Calculated properties

compound & system & method & remark & result \\
\hline
α-cristobalite SiO2(101) with 4.9 single silanols per nm² & etch step (*O)SnF3 + HF(g) + H2O(g) → *OH + H2O(g) + SnF4(g) (HF breaking the last Sn-O back bond, with H2O as the proton's relay; once the site has reacted with 2 HF; Sn in place of the reacting Si atom; the site also has a dative bond to *OH), 1.63 nm² cell & RPBE//r2SCAN+rVV10 & not checked against measurements; a lower adsorbed state, with the proton already passed, may exist; a proton is already shared or passed in the adsorbed state & E(slab with both reactants co-adsorbed) − E(slab) − ΣE(isolated molecules) -0.97 eV \\
amorphous Ga2O3 containing an O_i defect & at a site where it rests at charge 0 as a peroxide ion, with O bonded to Ga at 2.14 Å, Ga at 2.16 Å, and O bonded to Ga at 1.84 Å, Fermi level at the conduction band minimum, against ½O2 & hybrid DFT (HSE06) & a learned potential made the glass; not checked against measurements, and a related check on crystals missed; a single hole may be bound too weakly; one site in one model & defect formation energy E^f[X^q] for q = -1 -0.66 eV \\
*N(CH3)2 → *CH3NCH2 + *H on CoSi2(111) (Si-terminated) & - & rev-vdW-DF2 & - & C-H separation at the saddle point for the dissociating bond 1.73 angstrom; imaginary frequency of the transition state (magnitude, rigid slab) 601 cm-1; transition-state net Bader charge of the adsorbate -0.75 e; ΔZPE‡ (forward) -0.19 eV \\
Si-doped stepped Mo(321) (one substitutional dopant in the top plane) & - & BEEF-vdW on rescaled rev-vdW-DF2 geometries & the same calculation in rev-vdW-DF2 missed its lab check on pure metals & E_f(Si_Mo) with respect to solid Si and Mo -1.84 eV; energy change on moving the impurity to this site from an equivalent site 4.0 Å below the surface -1.47 eV \\